First-principles data

We ran PET-MAD-S 1.6 (machine-learned potential) on cubic Ca1 Li1 Sn2 (space group F-43m, #216) and found that its E_f is -0.3 eV atom⁻¹. When orthorhombic Ba1 O6 Pb1 Sr1 Zr1 (space group Pmmm, #47) is calculated with GGA-PBE, the electron effective mass m* is 0.29 m_0.